Q: What does DFT (PBEsol) give for SnSi2O6 (C222) (C222 order with 33% unlike pairs)?
A: The energy relative to the C222 order with 67% unlike pairs is 17.66 meV/atom.